{"formula": "VTa2Si2Ge", "sg": "Cmmm", "xc": "DFT (r2SCAN)", "density ρ [g/cm^3]": 9.931, "average distance from each atom to its closest neighbor [Å]": 2.523, "lattice parameter a [Å]": 3.489, "lattice parameter b [Å]": 4.620, "unit-cell parameter c [Å]": 11.24, "⟨d⟩ from the Ta site to its 12 NNs [Å]": 2.849}
{"formula": "In2SnGeAs2", "sg": "P1", "xc": "DFT-PBEsol", "density ρ [g/cm^3]": 6.404, "average distance from each atom to its closest neighbor [Å]": 2.606, "lattice parameter a [Å]": 4.559, "lattice parameter b [Å]": 4.624, "unit-cell parameter c [Å]": 7.506, "⟨d⟩ from the In site to its 4 NNs [Å]": 2.838}